| formula | space group | system | method | E_hull after complete Mg extraction [meV/atom] |
|---|---|---|---|---|
| As6 Mg4 Mn5 O24 | #7 | element: Mg | r2SCAN+U | 125 |